DFT results

Calculations on interstitial Ag in α-quartz SiO2 (P3221) (charge +1) with r2SCAN meta-GGA (remark: such values missed their lab check) yield an O 1s E$_B$(defective) − E$_B$(pristine) in the initial-state picture for an atom 3.5 Å from the defect centre of 0.81 eV.